## Zr<sub>3</sub>Rh<sub>2</sub>NiGa<sub>3</sub> (No. 189), (10-10) facet, slab thickness = 6.2 Å
GGA-PBEsol results
density of states within about 0.2 eV of the Fermi energy: 0.972 states/eV per atom

## NaZrS2 (R-3m), (11-20) surface, 3.6 Å film
TM results
density of states within about 0.2 eV of the Fermi energy: 0.996 states/eV per atom